According to LAK on r2SCAN geometries, wurtzite-phase CdSe (P6_3mc) with an In concentration of 2.4×10²⁰ cm⁻³ (1.39% of the Cd sites) (periodic impurity array (q = 0), undoped r2SCAN+rVV10 latt. params., w/o SOC) (remark: not checked against measurements) has a band velocity relative to the undoped band's (corrected for the array's band folding, at the Fermi surface) of 0.96, a spectral weight kept by the unfolded band (at the Fermi surface) of 91 %, a share of the band on In (at the Fermi surface) of 6.1 % and a share of the band on the replaced atom before doping (at the Fermi surface) of 0.7 %.
According to transition-state theory on r2SCAN+rVV10, the reaction Si-N + CH3OH → Si-OCH3 + H-N of one molecule with one Si-N bond in a-SiBCN containing 8 at.% H (Si$_{28}$B$_{24}$N$_{54}$C$_{8}$H$_{10}$ cell) (for cleavage of one 1.84 Å bond chosen for its low transition- and final-state energies, with attack on Si bound to 4 N and the leaving N bridging 3 Si at 108° and 129° to the cleaved bond) (remark: not checked against measurements; the glass is a bond-switching model; no tunnelling or back reaction) has a log10 of the prefactor in s⁻¹ (including the zero-point term, 25 °C) of 13.2, a log10 of the prefactor in s⁻¹ (including the zero-point term, 400 °C) of 12.8 and a log10 of the prefactor in s⁻¹ (including the zero-point term, 900 °C) of 12.6.
At the GGA-PBEsol level, the band of the symmetric C-H stretch of CH2 bonded to two C (one mode per cell) at the reacting site before the step O-Ru(EtCp)* + N2H4 → O-Ru(NHNH2)* + EtCpH (earlier: Ru(EtCp)(dmpd) binds at O-H and loses dmpd as Hdmpd; dmpd = 2,4-dimethylpentadienyl) on OH-terminated α-cristobalite SiO$_{2}$(101) with 4.9 single Si-OH groups per nm² (1.6 nm² supercell) (remark: not checked against measurements; another conformer than in r2SCAN+rVV10) shows an infrared intensity (per cell, field normal to the surface) of 2.6 km/mol.
At the r2SCAN on PBEsol geometries level, the amorphous phase of Ta$_{72}$Si$_{18}$N$_{10}$ (formed by rapid cooling of the melt) (remark: a learned potential made the glass) shows a density of states at the Fermi level of 0.52 states/(eV atom).
According to ωB97M-V/C-PCM//B3LYP-D4, the wet-chemical oxidation of the Si-H bond in a SiH(SiH$_{3}$)F-H cluster representing silicon by aqueous HO$_{2}$⁻ (1 M etchant, +3 explicit H2O, multi-step oxidation) (remark: this method missed its lab check; the change with temperature is unreliable; probably too high, as this functional overestimates saddles with a long O-O bond) has a log10 of the Eyring rate per bond in s⁻¹ (80 °C, 1 mol/L of etchant) of 1.3.
According to r2SCAN with HSE06 band edges, a palladium interstitial (Pd$_{i}$) in luzonite Ga$_{0.75}$Al$_{0.25}$As [#215] (ordered phase of the alloy) (remark: a lower state may be missing; a charge may not be stable) has a highest stable charge of 1 e and a lowest stable charge of 0.00 e.
According to ωB97M-V//ωB97X-D3(BJ), the reactant complex of the gas-phase ligand exchange Hf(N(CH3)2)4 + SiH2I2 → Hf(N(CH3)2)3I + SiH2IN(CH3)2 (singlet state) (remark: not checked against measurements) has an enthalpy at 298 K relative to the separated reactants of -44.0 kJ/mol.
According to r²SCAN, an O atom (bonded to 2 In and 1 Ga; 2.70 Å from the defect) at an O vacancy (charge 0; the missing O was bonded to 3 In and 1 Ga; nearest metals Ga at 1.6 Å, In at 2.1 Å, In at 2.6 Å, In at 2.6 Å and Ga at 3.6 Å) in amorphous InGaO_x (In/Ga = 1/1) (remark: such values missed their lab check; a learned potential made the glass) has a quadrupole coupling C_Q of ¹⁷O of 5.32 MHz and a field-gradient asymmetry η of 0.57.